Simulation summary

When ordered GaSb0.25As0.75 in #215 is calculated with DFT (r2SCAN), the Ga rms displacement ⟨u²⟩^(1/2) per Cartesian component at 0 K is 4.3 pm, the Ga rms displacement ⟨u²⟩^(1/2) per Cartesian component at 300 K is 9.5 pm, the As rms displacement ⟨u²⟩^(1/2) per Cartesian component at 0 K is 4.1 pm, the As rms displacement ⟨u²⟩^(1/2) per Cartesian component at 300 K is 8.7 pm, the Sb rms displacement ⟨u²⟩^(1/2) per Cartesian component at 0 K is 3.7 pm and the Sb rms displacement ⟨u²⟩^(1/2) per Cartesian component at 300 K is 8.8 pm.
When LiPr2OsO6 in P21/c is calculated with DFT (r2SCAN), the atomic volume is 12.3 Å³/atom.